Q: What does r2SCAN+rVV10 give for tetragonal Na7BiS2 (I41md)?
A: The cell volume per atom is 24.7 Å^3/atom.

Q: What does DFT-r2SCAN give for Rh3PdIn4 (I4/mmm)?
A: The mass per unit volume is 10.88 g cm⁻³, the energy relative to competing phases is 14 meV per atom, the atomisation energy per atom is 4.27 eV per atom and the total DOS at the Fermi energy is 0.34 per eV per atom.